Calculated properties

Q: What does r²SCAN on r²SCAN+rVV10 geometries give for reacted Cl2 (split into 2 × Cl (on Si)) on Si(111), with one H on each top Si atom (coverage 0.87 per nm²) (remark: other products may be lower)?
A: The change in vacuum level on adsorption (after minus before) is 0.33 eV.

Task: estimate the r²SCAN result for P migration by the vacancy mechanism in 4H-SiC in P63mc (path: the lowest for long-range travel within one plane, on Si's site, paired with a vacancy of Si, charge -2) (remark: a rival form or path lies close; the supercell may bias an open shell's anisotropy; not checked against measurements).
Answer: lowest principal component of the activation elastic dipole tensor, transition state minus the orientation average of the ground state (positive if the crystal expands) -12.5 eV, intermediate principal component of the activation elastic dipole, saddle point minus orientation-averaged ground state (positive if it expands the crystal) -0.4 eV and highest principal value of the activation elastic dipole tensor (saddle point minus orientation-averaged ground state, positive for expansion) 10.6 eV

Q: What does r²SCAN give for polar orthorhombic (Pca21) Hf0.5Zr0.5O2 with Mg on 3.12% of the cation sites and compensating vacancies on 1.56% of the O sites ((001) film at -2% biaxial strain, one quasi-random Zr16Hf15MgO63 cell, uniform polarization reversal with oxygen crossing the cation planes, through Pbcm) (remark: not checked against measurements)?
A: The barrier height for polarization switching is 138.6 meV per formula unit, the end-point energy difference of the switching path (final minus initial) at fixed dopant arrangement is 0.8 meV per formula unit and the half of the polarisation reversal 2P_s along the c-axis is 65.8 μC cm⁻².

Q: What does r²SCAN+rVV10 give for the reaction O-Zr(C5H5)(NMe2)2* + NH3 → O-Zr(C5H5)(NH2)(NMe2)* + HNMe2 (co-reactant's ligand exchange; following O-H* + ZrCp(NMe2)3 → O-Zr(C5H5)(NMe2)2* + HNMe2; the grafted Zr is bonded to one O of the surface) on α-cristobalite SiO2(101) with 4.9 single Si-OH groups per nm² (periodic surface cell, 1.63 nm²)?
A: The zero-point vibrational contribution to ΔE_ads in the pre-reaction state is 0.09 eV.

Q: What does r²SCAN+rVV10 give for wurtzite-type AlN with scandium on 50% of the cation sites, segregated to every second (0001) plane (relaxed lattice, Al24Sc24N48 simulation cell, single ferroelectric domain)?
A: The piezoelectric charge coefficient (d31) is -8.2 pm/V and the piezoelectric charge coefficient (d15) is -4.2 pm/V.

Task: estimate the r²SCAN result for the 24 In atoms in amorphous InGaZnO4 of low density (5.53 g/cm³) (defect-free, quenched sample 5) (remark: not checked against measurements; a learned potential made the glass).
Answer: initial-state In 1s core-electron binding energy (CEBE) relative to the mean of all In atoms, averaged across the 12 with bonds to 5 O 0.14 eV and initial-state In 1s core-electron binding energy (CEBE) relative to the mean of all In atoms, averaged across the 11 with bonds to 6 O -0.19 eV

Q: What does rev-vdW-DF2 give for one gallium atom incorporated at the ruthenium lattice site 2.2 Å below the ruthenium/silicon-terminated (110) surface of RuSi with the CsCl-type structure (remark: this method missed its lab check on pure metals)?
A: The reaction energy of Ga-for-Ru substitution by GaH3 gas, with 3/2 H2(g) and solid Ru as by-products is 0.83 eV and the impurity segregation energy, E(this site) − E(same site type 4.2 Å deep) is -0.85 eV.

Q: What does PBEsol ΔSCF on r²SCAN+rVV10 geometries give for a Ru atom (in C12H15Ru; bonded to H and 7 C, and to Si of the surface) of reacted (benzene)(1,3-cyclohexadiene)ruthenium (turned into C12H15Ru (with H from the slab, on Si)) on Si0.5Ge0.5(100)-(2×1) slab whose dimer atoms each carry one H (0.82 nm⁻² coverage) (remark: not checked against measurements; one random arrangement of the alloy; other products may be lower; less sure for a transition metal in a compound)?
A: The core-level Ru 3d5/2 binding-energy shift (relative to Ru bonded to 10 C in gaseous Ru(C6H6)(chd)) is -0.79 eV.

Task: estimate the ωB97M-V/C-PCM//B3LYP-D4 result for the aqueous cleavage of the W-O bond of WO2(OH)-OWO2OH (a cluster model of WO3) by HO2⁻ (keeping its O-O bond) (3 further explicit waters, etchant at 1 mol/L, a path on which the metal first binds the new group) (remark: this method missed its lab check; the change with temperature is unreliable; rough, as its top isn't a saddle; the metal has fewer neighbors than in many solids, so may react far more easily than its film; the metal may hold too few waters; ωB97M-V's barriers on metals are below measured ones; forms with a further bridge, which can be much lower, were left out).
Answer: common logarithm of the transition-state theory (TST) rate per bond per second in 1 molar etchant at 80 °C 8.3

Task: estimate the DLPNO-CCSD(T)/CBS//B3LYP-D4 plus ωB97M-V/SMD solvation with no outer waters result for the formation of [In(C3H7NO2)(OH)(H2O)4]²⁺ from [In(H2O)6]³⁺ and C3H6NO2⁻ in aqueous solution with release of H2O (ligand, in any protonation state: β-alaninate) (remark: the same calculation in ωB97M-V/SMD missed its lab check; the method's mean absolute error on like measurements is 9.5 log units).
Answer: log10 of the association constant at 25 °C 20.4

Task: estimate the ωB97M-V//ωB97X-D3(BJ) result for gaseous SbO2Br (name: bromodioxoantimony).
Answer: O 2p weight in the excess-electron MO of the relaxed anion 61 %, Sb 5s weight in the excess-electron MO of the relaxed anion 14 %, Sb 5p weight in the excess-electron MO of the relaxed anion 11 %, Br 4p weight in the excess-electron MO of the relaxed anion 10 %, fraction of the relaxed anion's excess-electron orbital outside the occupied free-atom shells 4 % and root-mean-square orbital radius r_rms of the excess electron (relaxed anion) 1.9 angstrom

Q: What does ωB97M-V//ωB97X-D3(BJ) give for the gas-phase dissociation AlCl2(StBu)⁺ → AlCl(StBu) + Cl⁺ (remark: not checked against measurements)?
A: The E_diss at 0 K is 9.14 eV.

Q: What does PBEsol on HSE06 geometries give for an antimony-for-zinc substitution (SbZn) in wurtzite ZnO (charge +2, spin 1/2, about C3v symmetry, nucleus: Zn with 4 O at 1.93 to 2.08 Å, 3.35 Å from the atom with the most spin, mean of 6 alike) (remark: this charge is never the stable one; the isotropic part lacks core polarization)?
A: The ⁶⁷Zn isotropic hyperfine interaction A_iso is 2.11 MHz and the ⁶⁷Zn dipolar hyperfine coupling T (A∥ = a_iso + 2T) is 0.42 MHz.

Task: estimate the rev-vdW-DF2//r²SCAN+rVV10 result for tricarbonyl(trimethylenemethane)ruthenium adsorbed on a full inhibitor layer of butylphosphonic acid (bound by BuPO3H2 → PC4H10O3* + ½ H2; 5.9 per nm²), less one molecule per cell, on bare molybdenum(110) (simulation cell cross-section 1.54 nm²) (remark: not checked against measurements; the reference layer relaxed to a lower form).
Answer: molecular E_ads, negative for exothermic adsorption -0.34 eV

Task: estimate the ωB97M-V//ωB97X-D3(BJ) result for the gas-phase ligand exchange RuCl4 + BH3 → RuHCl3 + BH2Cl (remark: not checked against measurements; a ground state's spin is unsure).
Answer: ΔH of reaction at 298 K -85.4 kJ mol⁻¹, reaction Gibbs free energy (T = 100 °C, p = 1 bar) -94.6 kJ mol⁻¹, reaction Gibbs free energy (T = 200 °C, p = 1 bar) -97.3 kJ mol⁻¹, reaction Gibbs free energy (T = 300 °C, p = 1 bar) -100.1 kJ mol⁻¹ and reaction Gibbs free energy (T = 400 °C, p = 1 bar) -103.0 kJ mol⁻¹

Q: What does CCSD(T)//ωB97X-D3(BJ) give for the gas-phase dissociative ionization e⁻ + AlF2Cl → AlF2⁺ + Cl + 2 e⁻ (remark: not checked against measurements)?
A: The thermochemical onset at 0 K is 13.63 eV.

Q: What does rev-vdW-DF2 give for scission of surface-bound CH2NH into surface-bound CH2 and NH on the Al/Rh termination of RhAl(110) (remark: this method missed its lab check)?
A: The forward activation barrier from the adsorbed reactant is 1.01 eV and the transition-state energy relative to the gas-phase reactant is -0.36 eV.

Q: What does r²SCAN+rVV10 give for a freestanding (-111)-oriented monoclinic HfO2 (P21/c) thin film with a thickness of 5 cation layers (44 Å² surface cell, 4 H2O added to each of the top and bottom faces) (remark: not checked against measurements; some molecules are loosely bound and turn easily; sensitive to the arrangement of H)?
A: The layer-averaged bond length for cation layer 1 (layer 1 at the face with the higher vacuum level) is 2.134 angstrom, the layer-averaged bond length for cation layer 2 (layer 1 at the face with the higher vacuum level) is 2.125 angstrom, the layer-averaged bond length for cation layer 3 (layer 1 at the face with the higher vacuum level) is 2.124 angstrom, the layer-averaged bond length for cation layer 4 (layer 1 at the face with the higher vacuum level) is 2.124 angstrom and the layer-averaged bond length for cation layer 5 (layer 1 at the face with the higher vacuum level) is 2.132 angstrom.

Task: estimate the B2GP-PLYP-D3(BJ)//ωB97X-D3(BJ) result for the gas-phase dissociative ionization e⁻ + Ru(dmae) → Ru + dmae⁺ (rearranged) + 2 e⁻ (dmae: 2-dimethylaminoethoxo) (remark: not checked against measurements; a ground state's spin is unsure; spin-contaminated; an atom's spin-orbit lowering may be too small).
Answer: thermochemical onset at 0 K 8.07 eV

Q: What does ωB97M-V/SMD//B3LYP-D4 with no outer waters give for the formation of [Sn(C2H4NO2)(OH)3(H2O)] from [Sn(OH)4(H2O)2] and C2H5NO2 in aqueous solution with release of 2 H2O (ligand, in any protonation state: glycinate) (remark: not checked against measurements, and ωB97M-V/SMD's mean absolute error on binding constants is 8.1 log units)?
A: The log K at 25 °C is 8.7 and the standard Gibbs energy of reaction (ΔrG°) at 25 °C is -49.5 kJ mol⁻¹.

Task: estimate the r²SCAN ΔSCF on r²SCAN+rVV10 geometries result for a surface Cu atom (bonded to 9 Cu, and to Al of the adsorbate; 0.1 Å below the adsorbate-free surface's top heavy atom) beside intact adsorbed AlCl3 on clean (111) surface of copper (1.14 nm⁻² coverage) (remark: its lab check passed, but had no case like this).
Answer: Cu 2p3/2 core-electron binding energy (CEBE) from EF on a scale anchored to one measured line 932.96 eV, Cu 2p3/2 BE shift from the substrate signal 0.16 eV, Cu 2p3/2 XPS shift due to initial-state effects, measured from the substrate's own peak 0.19 eV and Cu 2p3/2 XPS shift due to final-state effects, measured from the substrate's own peak -0.03 eV

Q: What does ωB97M-V//ωB97X-D3(BJ) give for gaseous IrF⁻ (anion of: iridium monofluoride)?
A: The multiplicity of the most stable spin state is 4.

Q: What does rev-vdW-DF2 give for CHC(O)CHC(C)O adsorbed on Rh(211) (remark: this method missed its lab check)?
A: The formation energy referenced to gas-phase CH4, H2O and H2 is 5.80 eV.

Task: estimate the binary-encounter-Bethe (BEB) theory on Hartree-Fock orbitals with an ωB97M-V threshold result for gaseous GeCl2(PH3) (name: dichloro(phosphine)germanium) (remark: not checked against measurements).
Answer: total ionisation cross section σ_ion for 10 eV electrons 0.163 Å², total ionisation cross section σ_ion for 12 eV electrons 0.741 Å², total ionisation cross section σ_ion for 15 eV electrons 2.76 Å², total ionisation cross section σ_ion for 20 eV electrons 6.37 Å², total ionisation cross section σ_ion for 30 eV electrons 11.0 Å² and total ionisation cross section σ_ion for 50 eV electrons 14.2 Å²

Q: What does RPBE give for the fcc Ir(111)/B/fcc Ir(111) junction with 6.9 B atoms per nm² (bottom-up stacking order, aligned close-packed rows, the two electrodes twinned with respect to each other) (remark: the same calculation in r2SCAN missed its lab check; an idealized interface)?
A: The work of separation at the weakest cut is 3.92 J m⁻².

Task: estimate the r²SCAN result for an In atom (bonded to 5 O; 2.29 Å from the defect) at an O vacancy (charge +2; the missing O was bonded to 1 In and 2 Ga; nearest metals Ga at 2.1 Å, In at 2.3 Å, Ga at 2.8 Å, In at 3.4 Å and Ga at 3.4 Å) in In-Ga-O in the amorphous phase (In:Ga at. ratio 3:1) (remark: such values missed their lab check, which had only other elements; a learned potential made the glass; includes a lasting rearrangement of the glass).
Answer: nuclear quadrupole interaction constant C_Q(¹¹⁵In) 186 MHz and η (EFG) 0.45

Task: estimate the DD-PBE0 result for H_i defect in amorphous In-Zn oxide, cation ratio In:Zn = 1:1 (model 7 (162 atoms/cell), Fermi level at EC, reservoir ½H2) (remark: a learned potential made the glass; not checked against measurements; includes a lasting rearrangement of the glass).
Answer: minimum formation energy across sites in the -1 charge state (O–H configuration with two electrons trapped nearby) 0.17 eV

Q: What does r²SCAN+rVV10 with PBEsol's Born charges and ε∞ give for rutile-structured TiO2 with 2 aluminum substituted for titanium and 1 missing oxygen atom per 8 formula units (most stable configuration found, (100)-oriented film, -2% in-plane biaxial strain, P1 symmetry, axes of the ideal rutile cell, monodomain at 0 K and fixed strain) (remark: this method missed its lab check; undoped rutile TiO2 comes out much too soft)?
A: The lowest principal static dielectric constant is 26.3, the intermediate principal static relative permittivity is 33.4 and the maximum static dielectric eigenvalue ε_max is 54.1.

Q: What does transition-state theory on ωB97M-V//r²SCAN+rVV10 give for the reaction N-H* + HfCl4 → N-HfCl3* + HCl at a full inhibitor layer of benzenethiol (bound by PhSH + NH2* → C6H5S* + NH3; 3.4 per nm²) on amorphous Si3N4 with surface densities of 4.3 NH2 and 4.3 NH per nm² (cell footprint 1.16 nm², gas pressure set to 10 Pa) (remark: not checked against measurements; its edge-sharing tetrahedra may be unusually reactive; one patch of a glass that a learned potential made; the slab has a lower form; with estimated vibrations)?
A: The Arrhenius activation energy of the surface reaction starting from the adsorbed state at 250 °C is 1.72 eV, the log10 of the rate constant from the adsorbed state in s⁻¹ at 250 °C is -5.8, the base-10 logarithm of the reverse rate coefficient in s⁻¹ at 250 °C is 11.6 and the base-10 logarithm of the reactive sticking coefficient, 250 °C is -18.1.

Task: estimate the RPBE//rev-vdW-DF2 result for the reaction (Cp)* → CHCHCHCHCH* on Si-terminated MnP-type RhSi(011) (axes b < a < c).
Answer: forward activation barrier from the adsorbed reactant 1.83 eV

Task: estimate the RPBE//rev-vdW-DF2 result for the reaction TiI4* + SiH3* → TiI3* + SiH3I* on Si/Ti-terminated C54-TiSi2(131) (axes a < b < c) (remark: this method puts whole depositions too far uphill).
Answer: reaction energy with each species adsorbed separately 0.30 eV

Q: What does RPBE give for a Si dangling bond (backed by two Si and one O) near the interface of SiO2 on Si(001) (1.2 Å into the Si from interface 1, total charge 0, reaction: Si• + HF → Si-F + H) (remark: one path at one site in one model; the released atom ends up bonded, not free; more than one step, with one saddle converged; not checked against measurements)?
A: The ETS relative to neutral DB + HF(g) is 0.87 eV.